DFT results

zinc-blende ZnS (F-43m), Pd substituting for Zn, 1 in 16 / PBEsol / net μ_spin per cell 2 μ_B / largest on-site spin moment 0.759 μ_B
NaRaIrH6 (F-43m, no. 216), O_i⁰, supercell size: 36 atoms / r²SCAN+rVV10 / net μ_spin per cell 2 μ_B / largest on-site spin moment 1.368 μ_B
chalcopyrite AgInS2 (I-42d), Ti substituting for Ag, 1 in 8 / r2SCAN (remark: doubtful: the moment doesn't fit the electron count, so bands are partly filled on this k-mesh) / net μ_spin per cell 1.888 μ_B / largest on-site spin moment 1.433 μ_B
Rb2TeCl2Br4 (I4/m, no. 87), Sb_Te, 1 of 4 replaced / rMS-RPBEl / net μ_spin per cell 1 μ_B / largest on-site spin moment 0.185 μ_B
CuMoO4 (Cmcm, no. 63), V_Mo⁰, supercell size: 36 atoms / PBEsol (remark: doubtful: the cell isn't fully relaxed) / net μ_spin per cell 8.089 μ_B / largest on-site spin moment 0.660 μ_B
1T-SnS2, Cr_Sn, 1 of 9 replaced / HSE06 (remark: doubtful) / net μ_spin per cell 2 μ_B
Sr2Bi2O5 (P21/m), Mg substituting for Bi (site 1 of 2), 1 in 8 / r2SCAN / net μ_spin per cell 1 μ_B / largest on-site spin moment 0.376 μ_B
NaNb3O8 (Ibam, no. 72), Ti_Nb (8-fold site), 1 of 6 replaced / MGGAC (remark: doubtful: the moment doesn't fit the electron count, so bands are partly filled on this k-mesh) / net μ_spin per cell 0.873 μ_B / largest on-site spin moment 0.081 μ_B
Cs2SiH6 (Fm-3m, no. 225), Ga_Si, 1 of 8 replaced / r2SCAN / net μ_spin per cell 1 μ_B / largest on-site spin moment 0.115 μ_B
Rb2SnSb2 (C2/c, no. 15), Te_Sb, 1 of 12 replaced / PBEsol (remark: doubtful: the moment doesn't fit the electron count, so bands are partly filled on this k-mesh) / net μ_spin per cell 0.815 μ_B / largest on-site spin moment 0.067 μ_B
Hf2ZrCr2N5 (R-3m), neutral N interstitial, 40-atom cell / HISS / net μ_spin per cell 22.11 μ_B / largest on-site spin moment 2.604 μ_B
Y3CuGeS7 (P63, no. 173), P_S (site 3 of 3), 1 of 14 replaced / PBEsol (remark: doubtful) / net μ_spin per cell 0.327 μ_B / largest on-site spin moment 0.070 μ_B
NiAg8 (I4/mmm, no. 139), O_i⁰, supercell size: 27 atoms / HSE03 / net μ_spin per cell 2.745 μ_B / largest on-site spin moment 1.017 μ_B
HfMn4Al (F-43m, no. 216), V_Hf⁰, supercell size: 24 atoms / LDA (remark: doubtful) / net μ_spin per cell 2.31 μ_B
K2Na3AuO4 (C2/m, no. 12), V_Na⁰ (site 1 of 2), supercell size: 30 atoms / vdW-DF2 / net μ_spin per cell 1 μ_B / largest on-site spin moment 0.115 μ_B
CdZn2O3 (Pm, no. 6), Fe_Zn (site 2 of 4), 1 of 8 replaced / PBEsol (remark: doubtful: the moment doesn't fit the electron count, so bands are partly filled on this k-mesh) / net μ_spin per cell 4.562 μ_B / largest on-site spin moment 3.533 μ_B
InSe2, V_Se⁰ (next to 3 In) in a sheet, supercell size: 24 atoms / r²SCAN+D3(BJ)-ATM / net μ_spin per cell 2 μ_B / largest on-site spin moment 0.316 μ_B
Cr7Se8 (C2/m, no. 12), O_i⁰, supercell size: 30 atoms / HSE06 / net μ_spin per cell 7.007 μ_B / largest on-site spin moment 3.541 μ_B
Zn4As2Se (Cmcm), Sb substituting for Zn (4-fold site), 1 in 16 / LDA (remark: doubtful: the moment doesn't fit the electron count, so bands are partly filled on this k-mesh) / net μ_spin per cell 0.537 μ_B / largest on-site spin moment 0.297 μ_B
ordered Cd0.75Zn0.25Te (I-42m, no. 121), Sb_Cd (site 1 of 2), 1 of 12 replaced / HSE06 (remark: doubtful) / net μ_spin per cell 0.250 μ_B / largest on-site spin moment 0.100 μ_B
Mg3Nb6O11 (P-3m1), Cr substituting for Mg (6-fold site), 1 in 6 / PBEsol (remark: doubtful) / net μ_spin per cell 2.097 μ_B
SrCuTeO6 (P312, no. 149), Sr_i⁰, supercell size: 27 atoms / HSE06 (remark: doubtful) / net μ_spin per cell 3 μ_B / largest on-site spin moment 0.986 μ_B
Al4B3P3As4 (R3m, no. 160), V_As⁰ (site 3 of 4), supercell size: 56 atoms / BEEF-vdW / net μ_spin per cell 1 μ_B / largest on-site spin moment 0.267 μ_B
ZrSn3S8 (P-3m1, no. 164), Br_S (site 4 of 4), 1 of 24 replaced / r²SCAN+rVV10 (remark: doubtful) / net μ_spin per cell 0.498 μ_B / largest on-site spin moment 0.045 μ_B